First-principles data

Bi8Al15AuAs8 (C2) by r²SCAN+rVV10 → volumetric mass density 5.55 g/cm³, formation energy ΔE_cp relative to the most competing phases 140 meV atom⁻¹, E_coh per atom 3.48 eV per atom, N(E_F) 0.16 per eV per atom
Sr4GeSiS8 (Pmc21) by r²SCAN+rVV10 → volumetric mass density 3.44 g/cm³, formation energy ΔE_cp relative to the most competing phases 52 meV atom⁻¹, E_coh per atom 4.64 eV per atom
CeAsS (Pnma) by r²SCAN → volumetric mass density 5.94 g/cm³, formation energy ΔE_cp relative to the most competing phases -93 meV atom⁻¹, E_coh per atom 5.09 eV per atom, N(E_F) 0.21 per eV per atom
Ga5Sc3O12 (Cm) by r²SCAN → volumetric mass density 4.89 g/cm³, formation energy ΔE_cp relative to the most competing phases 11 meV atom⁻¹, E_coh per atom 5.76 eV per atom
PtNa2Sb2 (Cmmm) by r²SCAN+rVV10 → volumetric mass density 6.10 g/cm³, E_coh per atom 3.16 eV per atom, N(E_F) 0.286 per eV per atom
Cu2Y3 (Cmmm) by r²SCAN → volumetric mass density 5.41 g/cm³, formation energy ΔE_cp relative to the most competing phases 35 meV atom⁻¹, E_coh per atom 4.20 eV per atom, N(E_F) 0.82 per eV per atom
Co3MnB4 (Pm) by r²SCAN → volumetric mass density 7.30 g/cm³, formation energy ΔE_cp relative to the most competing phases 56 meV atom⁻¹, E_coh per atom 5.55 eV per atom, N(E_F) 0.44 per eV per atom
Ni3YP2 (Pmmn) by r²SCAN → volumetric mass density 6.79 g/cm³, formation energy ΔE_cp relative to the most competing phases -1 meV atom⁻¹, E_coh per atom 5.14 eV per atom, N(E_F) 0.55 per eV per atom
AlW5 (Cmmm) by r²SCAN → volumetric mass density 16.68 g/cm³, formation energy ΔE_cp relative to the most competing phases 96 meV atom⁻¹, E_coh per atom 7.20 eV per atom, N(E_F) 0.42 per eV per atom
L21 Ni2MgSb by LDA → volumetric mass density 8.00 g/cm³, formation energy ΔE_cp relative to the most competing phases 74 meV atom⁻¹, N(E_F) 0.39 per eV per atom
K8Na4Sc2SbAsF24 (P4/mmm), nonmagnetic calculation by r²SCAN+U → volumetric mass density 3.05 g/cm³
AlFe8Sc3 (R3m) by r²SCAN → volumetric mass density 5.94 g/cm³, formation energy ΔE_cp relative to the most competing phases 33 meV atom⁻¹, E_coh per atom 4.57 eV per atom, N(E_F) 0.56 per eV per atom
Ta2AgTe4 (C2/m) by HSE → volumetric mass density 9.12 g/cm³, formation energy ΔE_cp relative to the most competing phases 45 meV atom⁻¹
Ga8AlGe3Br32 (C2/m) by rev-vdW-DF2 → volumetric mass density 3.91 g/cm³, formation energy ΔE_cp relative to the most competing phases 43 meV atom⁻¹, N(E_F) 0.12 per eV per atom
InY3N2 (P63/mmc) by HSE → volumetric mass density 6.01 g/cm³, formation energy ΔE_cp relative to the most competing phases 42 meV atom⁻¹
CuBS2 (I-42d) by r²SCAN+rVV10 → volumetric mass density 4.13 g/cm³, formation energy ΔE_cp relative to the most competing phases -23 meV atom⁻¹, E_coh per atom 4.60 eV per atom
rock-salt BiLu by r²SCAN → volumetric mass density 10.69 g/cm³, formation energy ΔE_cp relative to the most competing phases -310 meV atom⁻¹, E_coh per atom 4.22 eV per atom, N(E_F) 0.11 per eV per atom
Sc5Si3 (P63/mcm) by revTPSS → volumetric mass density 3.32 g/cm³, N(E_F) 0.65 per eV per atom [experiment: density 3.3 g/cm³ (Mn5Si3 type)]
Au3RhLa4 (Pmm2) by r²SCAN → volumetric mass density 9.68 g/cm³, formation energy ΔE_cp relative to the most competing phases 4 meV atom⁻¹, E_coh per atom 4.80 eV per atom, N(E_F) 0.70 per eV per atom
Ir8Y8Si4N (P-1), nonmagnetic calculation by r²SCAN → volumetric mass density 9.63 g/cm³, E_coh per atom 6.39 eV per atom, N(E_F) 0.512 per eV per atom
Al8Pd6Mg (R-3) by r²SCAN → volumetric mass density 6.03 g/cm³, formation energy ΔE_cp relative to the most competing phases 17 meV atom⁻¹, E_coh per atom 4.45 eV per atom, N(E_F) 0.24 per eV per atom
CdMg2Y3 (P-3m1) by r²SCAN → volumetric mass density 4.37 g/cm³, formation energy ΔE_cp relative to the most competing phases 4 meV atom⁻¹, E_coh per atom 3.02 eV per atom, N(E_F) 1.06 per eV per atom
V4MoMn (P4/mmm) by r²SCAN → volumetric mass density 7.33 g/cm³, formation energy ΔE_cp relative to the most competing phases 29 meV atom⁻¹, E_coh per atom 4.67 eV per atom, N(E_F) 0.90 per eV per atom
ZnCa4O5 (R-3m) by r²SCAN+rVV10 → volumetric mass density 4.00 g/cm³, formation energy ΔE_cp relative to the most competing phases 46 meV atom⁻¹, E_coh per atom 5.38 eV per atom
Cu4ErP2 (P42/mnm) by r²SCAN → volumetric mass density 8.30 g/cm³, formation energy ΔE_cp relative to the most competing phases -6 meV atom⁻¹, N(E_F) 0.22 per eV per atom
CaAg10Al2 (C2/m) by r²SCAN → volumetric mass density 8.18 g/cm³, formation energy ΔE_cp relative to the most competing phases -2 meV atom⁻¹, E_coh per atom 3.05 eV per atom, N(E_F) 0.32 per eV per atom
Zr2CS MAX phase (P63/mmc) by r²SCAN → volumetric mass density 6.06 g/cm³, formation energy ΔE_cp relative to the most competing phases -55 meV atom⁻¹, E_coh per atom 7.04 eV per atom, N(E_F) 0.17 per eV per atom [experiment: density 6.2 g/cm³ (theoretical density from lattice parameters)]
Sc4HfN5 (C2/m) by r²SCAN → volumetric mass density 6.24 g/cm³, formation energy ΔE_cp relative to the most competing phases 2 meV atom⁻¹, E_coh per atom 6.83 eV per atom, N(E_F) 0.14 per eV per atom
HfZr3C2 (P-3m1) by r²SCAN → volumetric mass density 7.69 g/cm³, formation energy ΔE_cp relative to the most competing phases 53 meV atom⁻¹, E_coh per atom 7.14 eV per atom, N(E_F) 0.55 per eV per atom
Lu2H3As3O9 (Pnma) by r²SCAN → volumetric mass density 6.02 g/cm³, formation energy ΔE_cp relative to the most competing phases 278 meV atom⁻¹, E_coh per atom 4.69 eV per atom
CrCuO4 (Cmcm) by r²SCAN+U → volumetric mass density 4.23 g/cm³, formation energy ΔE_cp relative to the most competing phases -36 meV atom⁻¹
Co13Fe2 (C2/m) by r²SCAN → volumetric mass density 8.77 g/cm³, formation energy ΔE_cp relative to the most competing phases 8 meV atom⁻¹, E_coh per atom 4.77 eV per atom, N(E_F) 0.82 per eV per atom